According to r2SCAN+D3(BJ), an Au-for-Pt substitution (Au_Pt) in PtPdSn4 [No. 123] (substitution level 1/4) has a density of states within about 0.4 eV of the Fermi level of 0.360 states/eV per atom.
According to DFT-PBEsol, Sb substituting for Mo (site 3 of 4) in TiMo7N8 [P-6m2] (14.3% Sb) has a density of states within about 0.4 eV of the Fermi level of 0.347 states/eV per atom.
According to hybrid DFT (HSE06), a Rb-for-Ba substitution (Rb_Ba) (12-fold site) in Ba2CaAu [No. 160] (25% Rb doping) has a density of states within about 0.4 eV of the Fermi level of 0.810 states/eV per atom.
According to DFT (r2SCAN), neutral H in an interstitial position (H_i) in MgY2Sn9 [No. 123] (supercell size: 24 atoms) has a density of states within about 0.4 eV of the Fermi level of 0.442 states/eV per atom.
At the vdW-DF-cx level, an Ag-for-Cu substitution (Ag_Cu) in MgCuO2 [No. 67] (substitution level 1/8) shows a density of states within about 0.4 eV of the Fermi level of 0.278 states/eV per atom.
According to hybrid DFT (HSE06), a neutral Pt vacancy (V_Pt) in LaPtGe2 [No. 11] (supercell size: 32 atoms) has a density of states within about 0.4 eV of the Fermi level of 0.333 states/eV per atom.
According to optPBE-vdW, Ge substituting for In in Zr5InPb3 [P63/mcm] (1 in 4) has a density of states within about 0.4 eV of the Fermi level of 0.677 states/eV per atom.
According to DFT-PBEsol, S substituting for B (site 2 of 3) in HfFeB4 [Cmmm] (1 in 16) has a density of states within about 0.4 eV of the Fermi level of 0.375 states/eV per atom.
According to DFT-PBEsol, a Fe-for-Al substitution (Fe_Al) (next to 1 C and 3 N) in Al8C3N4 [No. 166] (substitution level 1/24) has a density of states within about 0.4 eV of the Fermi level of 0.120 states/eV per atom, a spin polarisation near the Fermi level of 26.28 %, a net spin moment of the cell of 4.744 μB and a largest spin moment on one atom of 3.367 μB.
According to r2SCAN+SOC, a neutral As vacancy (V_As) in Ti6AuAs2 [No. 157] (supercell size: 27 atoms) has a density of states within about 0.4 eV of the Fermi level of 0.934 states/eV per atom.
At the r2SCAN+SOC level, a neutral Si vacancy (V_Si) (site 9 of 12) in GeSi12C3 [No. 1] (supercell size: 32 atoms) shows a density of states within about 0.4 eV of the Fermi level of 0.161 states/eV per atom.
According to WC, Fe2CoPt [No. 187] has a density of states within about 0.4 eV of the Fermi level of 1.080 states/eV per atom, a spin polarisation near the Fermi level of -54.09 % and a largest spin moment on one atom of 2.736 μB.